Calculated properties

With r2SCAN, we obtain for an extra Al atom in amorphous AlN (charge +1, mean over cells' lowest sites) (remark: this method missed its lab check; a learned potential made the glass; an electronic state is unsure) a distance from Al to its nearest atom of 1.82 Å. Calculations on Al on Ga's site at the threading edge (a-type) dislocation in GaN (P63mc) (Burgers vector 1/3⟨11-20⟩, line along [0001], glide plane (1-100), core structure: 5/7 ring, one defect per 10.4 Å of line) with r2SCAN yield a distance from Al to its nearest atom (at the core, charge 0) of 1.84 Å, a Löwdin charge of Al (at the core, charge 0) of 1.12 e, a distance of its best site from the core's centre (charge 0) of 4.7 Å and an excess Voronoi volume of its best site in the clean core (charge 0) of -6.9 %.